First-principles data

formula	space group	theory	energy of formation [eV per atom]
orthorhombic RuCu3	Pmmm	PET-MAD-S 1.6 (machine-learned potential)	0.20
monoclinic Ba2PtI	P2_1/m	HSE06 hybrid DFT	-1.26